Simulation summary

## Ba4RhAsBr2 (space group P2/m)
r2SCAN+rVV10 results
field gradient Vzz (Rh): -1.17 ×10²¹ V/m²
field gradient's asymmetry (Rh): 0.68
field gradient Vzz (As): 4.33 ×10²¹ V/m²
field gradient's asymmetry (As): 0.02
quadrupole coupling size (As): 32.5 MHz
highest NQR line (As): 16.3 MHz

## ScTaRu (space group I4/mmm, tetragonal)
r²SCAN results
field gradient Vzz (Sc): 0.44 ×10²¹ V/m²
field gradient's asymmetry (Sc): 0.00
quadrupole coupling size (Sc): 2.36 MHz
highest NQR line (Sc): 0.506 MHz
field gradient Vzz (Ta): 4.61 ×10²¹ V/m²
field gradient's asymmetry (Ta): 0.00